First-principles data

* germanium (Ge), W at a substitutional site, at the measured lattice, charge -1, spin 1/2, about D2d symmetry, nucleus: Ge with 4 Ge at 2.45 Å, 6.17 Å from the atom with the most spin, mean of 4 alike: r2SCAN on HSE06 geometries (remark: the isotropic part lacks core polarization) ⁷³Ge Fermi contact hyperfine interaction -1.48 MHz, uniaxial part (A∥ − A_iso)/2 of the Ge-73 hyperfine tensor -0.23 MHz